1. wurtzite GaN (space group P63mc), interstitial N, charge +2, spin 1/2, about C1 symmetry, nucleus: Ga with 4 N at 1.87 to 2.12 Å, 2.12 Å from the atom with the most spin: HSE06 hybrid DFT e²qQ/h for ⁶⁹Ga 90.4 MHz, η 0.10, integrated spin magnetization in the atom's Voronoi volume 0.002 electrons, net s-electron spin within the atom's projector augmented-wave sphere -0.001 electrons, Np↑ − Np↓ in the atom's PAW sphere -0.001 electrons, d-projected spin magnetization within the atom's PAW sphere 0.002 electrons
2. β-Ga2O3 (space group C2/m, No. 12), O_i–O_i complex, charge +1, spin 1/2, about C1 symmetry, nucleus: Ga with 6 O at 1.91 to 2.04 Å, 2.02 Å from the atom with the most spin: DD-PBE0 on HSE06 geometries (remark: this charge is never the stable one) e²qQ/h for ⁶⁹Ga 13.6 MHz, integrated spin magnetization in the atom's Voronoi volume -0.001 electrons